First-principles data

compound & symmetry & case & functional & gravimetric capacity when filled with Li [mAh/g] \\
\hline
GeV2MoO10 & P21 & - & r2SCAN+U & 61 \\
FeKSi$_4$O$_{10}$ & P2$_1$2$_1$2, No. 18 & element: Li & derived from the filling of voids (a learned potential's choice of filling) & 72 \\
K2Ba(VO)2(P2O7)2 & Cm & - & r2SCAN+U & 38 \\
WV$_2$TiO$_{10}$ & P2$_1$, No. 4 & element: Li & r2SCAN+U & 54 \\
VNa$_2$Si$_2$O$_7$ & C2/c, No. 15 & element: Li & r2SCAN+U & 99 \\